Computed values

At the r²SCAN level, CaAgBiS₃ (space group P2₁/m, No. 11) shows a mean energy of the longitudinal polar phonons of 29 meV.
According to r²SCAN, rhombohedral B₄C has a root-mean-square displacement of B along one axis at 0 K of 0.049 Å and a root-mean-square displacement of C along one axis at 0 K of 0.048 Å.
At the r²SCAN with spin–orbit coupling level, Y₆NiBr₁₀ (space group P-1, No. 2) (remark: The undoped crystal's own electrons and holes change the coefficient by 10 μV/K or more up to 10¹⁹ per cm³ at 600 K and up to 10²⁰ at 900 K, and the second set's often at heavier doping and lower temperature too. Those values, of which some even have their sign reversed, hang on the gap, and on giving electrons and holes the same relaxation time. r2SCAN usually makes a gap too narrow. HSE06 gives these bands a gap of 0.86 eV) shows an undoped electrical conductivity normalised by relaxation time τ (third principal axis, 300 K) of 2.6e-05 ×10¹⁸ per Ω m s, an undoped electrical conductivity normalised by relaxation time τ (third principal axis, 600 K) of 0.020 ×10¹⁸ per Ω m s and an undoped electrical conductivity normalised by relaxation time τ (third principal axis, 900 K) of 0.22 ×10¹⁸ per Ω m s.
According to r²SCAN with spin–orbit coupling, holes in Ca4MgS5 (space group Immm) has a thermopower at 300 K for a doping level of 1e+18 cm⁻³ of 527 μV/K, a thermopower at 300 K for a doping level of 1e+19 cm⁻³ of 333 μV/K, a thermopower at 300 K for a doping level of 1e+20 cm⁻³ of 164 μV/K and a thermopower at 300 K for a doping level of 1e+21 cm⁻³ of 57 μV/K.
According to r²SCAN, CaSbF₅ (space group Cc, No. 9) (remark: signs depend on the cell's orientation) has a lattice-mediated part of the Pockels coefficient r42 of 2.55 pm/V, a lattice-mediated part of the Pockels coefficient r33 of 1.72 pm/V, a lattice-mediated part of the Pockels coefficient r62 of -1.44 pm/V, a lattice-mediated part of the Pockels coefficient r53 of -0.95 pm/V, a lattice-mediated part of the Pockels coefficient r23 of 0.58 pm/V and a lattice-mediated part of the Pockels coefficient r11 of -0.93 pm/V.
According to HSE, Sr4HfO6 (space group R-3c) has an optical dielectric constant of 3.51, a refractive index n of 1.87, a refractive index anisotropy (Δn) of 0.047, an optical reflectivity at photon energies below Eg of 0.092 and an electronic contribution to the polarizability of 18.7 Å³ per formula unit.
According to r²SCAN, Ca₂YSbO₆ (space group Pc, No. 7) has an elastic tensor component C46 of -3.7 GPa.
At the r²SCAN level, CaCu₅ (space group P6/mmm, No. 191) shows a maximum phonon energy of 35 meV.
According to HSE06 with spin–orbit coupling, free carriers (electrons) in SrSn₂O₃ (space group Pcca, No. 54) has a thermopower at 300 K for a doping level of 1e+18 cm⁻³ of -563 μV/K, a thermopower at 300 K for a doping level of 1e+19 cm⁻³ of -366 μV/K, a thermopower at 300 K for a doping level of 1e+20 cm⁻³ of -181 μV/K and a thermopower at 300 K for a doping level of 1e+21 cm⁻³ of -47 μV/K.
According to r²SCAN, Co₂Ge (space group Pnma, No. 62) has a percentage lattice strain Δa/a at 1% volume dilatation of 0.45, a percent change in lattice parameter b per 1% change in volume of 0.28 and a percentage change in lattice constant c for a volume change of 1% of 0.26.
According to r²SCAN+rVV10, SrCa2Sb2 (space group P-3m1) has a largest phonon frequency in the Brillouin zone of 223 cm^-1, a frequency of the uppermost LO branch as q → 0 of 215 cm^-1, a mean phonon frequency of 123 cm^-1, a TD derived from the average phonon frequency of 237 K, a maximum phonon gap width Δω_max of 8 cm^-1 and a vibrational energy at 0 K of 23.0 meV atom⁻¹.
At the r²SCAN level, Ca₂Mg₂As₂O (space group I4/mmm, No. 139) (temperature: 600 K) shows a lattice thermal conductivity of 3.6 W m-1 K-1, a lattice thermal conductivity κ_pure of isotopically pure material of 3.6 W m-1 K-1, a lattice thermal conductivity at a grain size of 100 nm of 3.1 W m-1 K-1, a lattice thermal diffusivity of 1.7 mm²/s, a volumetric heat capacity at constant volume of 2.12 MJ/(m³ K) and a heat-capacity-weighted anharmonic linewidth-to-frequency ratio in percent of 3.5.